Computed values

DFT (r2SCAN) gives a hole-induced peroxide defect (self-trapped holes, net charge +2) in amorphous InGaZnO4 generated by melt quenching at 270 K/ps (charge +2, as a peroxide ion, with O bonded to In at 2.18 Å, In at 2.27 Å, and O bonded to Zn at 2.00 Å, Zn at 2.02 Å, Zn at 2.03 Å) (remark: a learned potential made the glass; the holes would rather be in the valence band) an O–O bond distance of 1.492 Å, a highest local vibrational mode frequency of the defect (harmonic, frozen host) of 832 1/cm and a mean Bader atomic charge QB of the specified O atoms of -0.69 e.